First-principles data

formula; symmetry; theory; remark; heat of formation [eV per atom]
trigonal W₂NaK₃O₆; P-3, no. 147; optB88-vdW; doubtful: it includes the strain energy of another functional's geometry; -2.0